Calculated properties

BaNi3 [R-3m, #166], (11-20) facet, 12.2 Å thin film by PBEsol => density of states within about 0.2 eV of the Fermi level 1.218 states/eV per atom
Ta3W5 [Im-3m] by r2SCAN => density of states within about 0.4 eV of the Fermi level 0.540 states/eV per atom
InNZr2 [R-3m, #166], (11-20) facet, 4.9 Å thin film by HSE06 => work function 3.48 eV
ClCs2HO [P21/m, #11], (0 1 0) facet, 9.3 Å thin film by MACE-MPA-0 (machine-learned potential) => surface energy 0.20 J/m2
Al2Ga2NP3 [P3m1, #156], (11-20) facet, 3.7 Å thin film by SevenNet-l3i5+D3(BJ) (machine-learned potential) => surface energy 0.62 J/m2
Ir2Rh9Pt [P4/mmm], neutral H interstitial, 48-atom cell, from the pure elements by HSE06 (remark: doubtful: it includes the strain energy of another functional's geometry) => formation energy 0.19 eV
HfO8Ti2V [Cm, #8], neutral titanium-site vacancy (6-fold site), 36-atom simulation cell by PBEsol => calculated gap between filled and empty levels 0.134 eV
Nb5PSi2 [Fmmm, #69], neutral phosphorus-on-silicon antisite defect, 32-atom simulation cell by BEEF-vdW => density of states within about 0.4 eV of the Fermi level 0.550 states/eV per atom